Zr₃GeO₈ (#215)
functional: r²SCAN
remark: doubtful: the cell and its end members may not have kept one structure
E_mix (ref. GeO₂ and ZrO₂, both Pbcn): -52.68 meV per atom